Computed values

* wurtzite boron nitride: DFT (r2SCAN) lowest Γ-point phonon frequency excluding acoustic modes (imaginary reported as negative) 487.3 cm⁻¹, mean electronic dielectric constant ε∞ 4.465 [measured: BN (phase not stated): electronic permittivity 4.5 (optical dielectric constant)]
* Sn3S2Se4 in R3: PBE+D3(BJ) lowest Γ-point phonon frequency excluding acoustic modes (imaginary reported as negative) 60.57 cm⁻¹
* TaTi3S8 in P-3m1: GFN1-xTB (tight binding) (remark: doubtful: it relaxed to a cell whose proportions differ from the given one's by over 8%) lowest Γ-point phonon frequency excluding acoustic modes (imaginary reported as negative) 18.67 cm⁻¹
* monoclinic La3Se4Br in C2/m, monoclinic: SevenNet-l3i5 (machine-learned potential) lowest Γ-point phonon frequency excluding acoustic modes (imaginary reported as negative) 19.09 cm⁻¹
* cubic sodium hydride in Fm-3m, cubic, under uniaxial strain of +2.4% in the [001] direction, other dimensions fixed: PBE+D3(BJ) lowest Γ-point phonon frequency excluding acoustic modes (imaginary reported as negative) 475.4 cm⁻¹, mean electronic dielectric constant ε∞ 3.138, n_avg (long-wavelength limit, mean over directions) 1.771, birefringence (ne − no) 0.013 [measured: unstrained NaH (Fm-3m): refractive index 1.47 (at 589 nm, 298 K)]
* cubic ordered Ga0.75Al0.25N in P-43m, cubic, (001) biaxial strain, ε = -0.8%: GFN1-xTB (tight binding) lowest Γ-point phonon frequency excluding acoustic modes (imaginary reported as negative) 120.2 cm⁻¹
* orthorhombic TiTa2NbO8 in Pmmm, orthorhombic: PET-OMat-S (machine-learned potential) lowest Γ-point phonon frequency excluding acoustic modes (imaginary reported as negative) 51.88 cm⁻¹
* AuCu3-type ThSn3, (001) biaxial strain, ε = -3%: DFT (r2SCAN) lowest Γ-point phonon frequency excluding acoustic modes (imaginary reported as negative) 65.03 cm⁻¹
* trigonal ordered Cd0.5Hg0.5S in P3m1, trigonal, +2% [0001] uniaxial strain: DFT (PBEsol) lowest Γ-point phonon frequency excluding acoustic modes (imaginary reported as negative) 33.64 cm⁻¹
* TiSe2 in P42/nmc, at 8 GPa: DFT (LDA) lowest Γ-point phonon frequency excluding acoustic modes (imaginary reported as negative) -61.53 cm⁻¹
* NiAs-type SnCu, +1% [0001] uniaxial strain: DFT (PBEsol) lowest Γ-point phonon frequency excluding acoustic modes (imaginary reported as negative) 114.7 cm⁻¹
* tetragonal Ba2PbWO6 in I4/m, tetragonal: PET-OMat-S (machine-learned potential) lowest Γ-point phonon frequency excluding acoustic modes (imaginary reported as negative) -58.76 cm⁻¹
* ZrAl3 in Pm-3m, on the lattice of RhAl3: DFT (PBE) lowest Γ-point phonon frequency excluding acoustic modes (imaginary reported as negative) 268.9 cm⁻¹
* CsCl-type nickel monoaluminide, +1.5% equibiaxial strain in (001), other strain components zero: MACE-MPA-0 (machine-learned potential) lowest Γ-point phonon frequency excluding acoustic modes (imaginary reported as negative) 253.8 cm⁻¹
* trigonal ZrSiCSn in P3m1, trigonal: MACE-MPA-0 (machine-learned potential) lowest Γ-point phonon frequency excluding acoustic modes (imaginary reported as negative) -54.85 cm⁻¹
* Cs2RbF3 in I4/mmm, +2.4% biaxial strain in the (110) plane: DFT (PBE) lowest Γ-point phonon frequency excluding acoustic modes (imaginary reported as negative) 35.68 cm⁻¹, mean electronic dielectric constant ε∞ 2.186
* TaAs in I41md, -0.8% biaxial strain in the (001) plane: PET-OMat-S (machine-learned potential) lowest Γ-point phonon frequency excluding acoustic modes (imaginary reported as negative) 122.3 cm⁻¹
* monoclinic ordered In0.75Ga0.25Se in Cm, monoclinic, +2.4% [010] uniaxial strain: PET-OMat-S+D3(BJ) (machine-learned potential) lowest Γ-point phonon frequency excluding acoustic modes (imaginary reported as negative) 38.40 cm⁻¹
* CuPt-ordered In0.5Ga0.5P: PET-OMAD-S (machine-learned potential) lowest Γ-point phonon frequency excluding acoustic modes (imaginary reported as negative) 56.73 cm⁻¹
* hexagonal NaNbS2 in P6_3/mmc, hexagonal, -2.25% equibiaxial strain in (0001), other strain components zero: DFT (PBE) lowest Γ-point phonon frequency excluding acoustic modes (imaginary reported as negative) 55.94 cm⁻¹
* trigonal GaAlNAs in P3m1, trigonal: DFT (PBEsol) (remark: doubtful: differences from other cells or methods may come from unequal k-meshes, smearings or other settings) lowest Γ-point phonon frequency excluding acoustic modes (imaginary reported as negative) 90.26 cm⁻¹
* Al4Sb3As in Amm2, -0.8% biaxial strain in the (001) plane: PET-OMAD-S (machine-learned potential) lowest Γ-point phonon frequency excluding acoustic modes (imaginary reported as negative) 47.27 cm⁻¹
* tetragonal Sr3InNbO7 in I4mm, tetragonal: SevenNet-l3i5 (machine-learned potential) lowest Γ-point phonon frequency excluding acoustic modes (imaginary reported as negative) -142.3 cm⁻¹
* cubic Na3OCl in Pm-3m, cubic: DFT (LDA) lowest Γ-point phonon frequency excluding acoustic modes (imaginary reported as negative) 81.60 cm⁻¹, mean electronic dielectric constant ε∞ 2.972, n_avg (long-wavelength limit, mean over directions) 1.724, birefringence (ne − no) 0.000
* Na2MgCd in P63/mmc, +4.5% uniaxial strain along [1-100]: DFT (LDA) lowest Γ-point phonon frequency excluding acoustic modes (imaginary reported as negative) 38.47 cm⁻¹
* Al3InAs4 in P-43m: GFN1-xTB (tight binding) lowest Γ-point phonon frequency excluding acoustic modes (imaginary reported as negative) -28.89 cm⁻¹
* chalcopyrite AgGaSe2 in I-42d: DFT (LDA) lowest Γ-point phonon frequency excluding acoustic modes (imaginary reported as negative) 11.67 cm⁻¹
* GaSBr, sheet: DFT (PBEsol) lowest Γ-point phonon frequency excluding acoustic modes (imaginary reported as negative) 45.75 cm⁻¹
* 2H-WSSe, under +1.8% shear between [0001] and [11-20]: PBE+D3(BJ) lowest Γ-point phonon frequency excluding acoustic modes (imaginary reported as negative) 27.11 cm⁻¹, mean electronic dielectric constant ε∞ 12.46, n_avg (long-wavelength limit, mean over directions) 3.530
* hexagonal Zn3PbTe4 in P6_3mc, hexagonal: MACE-MPA-0 (machine-learned potential) lowest Γ-point phonon frequency excluding acoustic modes (imaginary reported as negative) 13.51 cm⁻¹
* wurtzite CdO in P63mc: DFT (PBE) lowest Γ-point phonon frequency excluding acoustic modes (imaginary reported as negative) 55.52 cm⁻¹
* 2H-tungsten(IV) telluride: rev-vdW-DF2 lowest Γ-point phonon frequency excluding acoustic modes (imaginary reported as negative) 22.67 cm⁻¹